{"compound": "K2Cd2F7 (potassium cadmium fluoride)", "space_group": "Cmmm, No. 65", "method": "r2SCAN meta-GGA", "local magnetic moment on Cd [μ_B]": 0.07}
{"compound": "Hg1 O8 P2 Pu1", "space_group": "C2/m, No. 12", "method": "r2SCAN meta-GGA", "local magnetic moment on Pu [μ_B]": 3.55}